DFT results

* hydrogen-passivated Ge(100)-2×1 surface with a single H on every dimer atom, surface Ge atom (bonded to 3 Ge, and to Ru of the adsorbate; 1.2 Å below the adsorbate-free surface's top heavy atom; one of 2 alike) beside reacted RuO4 (split into GeHO3Ru (with GeH from the slab, on Ge) and O (on Ge)), at a coverage of 0.78/nm²: PBEsol ΔSCF on r²SCAN+rVV10 geometries (remark: its lab check passed, but had no case like this; a 3p hole stands in for the 3d one; other products may be lower) Ge 3d5/2 binding energy (referenced to the vacuum level of the adsorbate-free surface, calibrated to one measured line) 33.63 eV, Ge 3d5/2 CLS relative to the substrate component -0.07 eV